DFT results

| Compound | Symmetry | Functional | Result |
|---|---|---|---|
| tetragonal DyFe2Ge2 | I4/mmm | r²SCAN | reflectance (450 nm) 42 %; reflectance (550 nm) 46 %; reflectance (633 nm) 51 %; reflectance (650 nm) 52 % |
| Cs3WBr8 | Cmc21 | r²SCAN+U+rVV10 | nearest neighbours (W–Br) 2.54 Å; nearest neighbours (Br–Br) 3.04 Å; nearest neighbours (Cs–Br) 3.42 Å |
| AlLiCs$_2$Cl$_6$ | P-3m1 | r²SCAN+rVV10 | calculated band gap 5.50 eV |
| Hf$_4$Pd$_3$SrO$_{12}$ | Im-3 | r²SCAN | mean Bader basin volume (Sr) 14.7 Å³; mean Bader basin volume (Pd) 15.2 Å³; mean Bader basin volume (Hf) 9.9 Å³; mean Bader basin volume (O) 11.8 Å³ |
| LaYO$_4$ | Cm | GW (G0W0@r²SCAN) | calculated band gap 6.15 eV |
| Zn2(BO3)(OH)·H2O | P1 | r²SCAN+rVV10 | electron mass (at 9° from a) 0.48 m_e; electron mass (at 10° from [01−1]) 0.50 m_e; electron mass (at 20° from [011]) 0.51 m_e |
| Heusler ScCu2In | Fm-3m | r²SCAN | bulk modulus 109 GPa |
| rhombohedral Na2CaPbF6 | R3 | r²SCAN shifted to the HSE06 gap with spin–orbit coupling | refractive index at 589 nm (across c) 1.57; refractive index at 589 nm (along c) 1.56 |
| Cs$_2$U$_2$O$_{16}$Se$_3$ | P-42$_1$m | r²SCAN shifted to the HSE06 gap | refractive index at long wavelengths 1.72; electronic permittivity 2.96; refractive index at 589 nm 1.75; birefringence at long wavelengths 0.032; birefringence at 589 nm 0.030; Abbe number 39 |
| Y$_6$C$_2$Bi$_3$ | I4/mmm | r²SCAN+rVV10 | formation energy -0.81 eV/atom |
| monoclinic Cu(CO)(HSO4) | P2_1/c | HSE06 | calculated least direct gap 5.25 eV; calculated band gap with spin-orbit coupling 5.05 eV |
| UAc$_2$Cs$_2$Se$_6$ | C2/m | r²SCAN+rVV10 shifted to the HSE06 gap | refractive index at 589 nm (perpendicular to the ab plane) 2.04; refractive index at 589 nm (along a) 2.18; refractive index at 589 nm (along b) 2.18 |